Computed values

## Ba₃SrGa₄Si₄ (P-6m2, No. 187)
r²SCAN results
theoretical band-gap energy: 0.00 eV